DFT results

gaseous RuBr(CO)2⁺, singlet, cation of: bromodicarbonylruthenium by ωB97X-D3(BJ) → ruthenium–bromine distance 2.306 Å, r(Ru-C) (center to ligand) 1.859 Å, bond angle ∠(Br–Ru–C) 96 degrees, carbon–ruthenium–carbon angle 89 degrees